Simulation summary

compound, space group, method, remark, formation enthalpy [eV atom⁻¹]
LuYO4, No. 12, r2SCAN, -, -3.22
VNi5, F-43m, RPA@PBEsol, doubtful: it includes the strain energy of another functional's geometry, 0.02
IrCu4Al3, P3m1, HSE06, doubtful: it includes the strain energy of another functional's geometry, -0.12
ZrHf3N, No. 221, LDA, -, -0.90
Mg3AlB8, P6/mmm, PBEsol, -, -0.15
RbMgRhCl6, P312, PBEsol, -, -1.43
Ag2PdTi, No. 59, HSE06, doubtful: it includes the strain energy of another functional's geometry, -0.19
WHfVO6, P2, LDA, doubtful: it includes the strain energy of another functional's geometry, -2.48
Bi2GaO4F, C2/m, SevenNet-0 (machine-learned potential), -, -1.57
TaW3, No. 223, HSE06, doubtful: it includes the strain energy of another functional's geometry, 0.14
Zr4Ta2C3, No. 156, vdW-DF3-opt1, doubtful: it includes the strain energy of another functional's geometry, -0.61
TiHf3C4, No. 47, PET-OMat-S (machine-learned potential), -, -0.93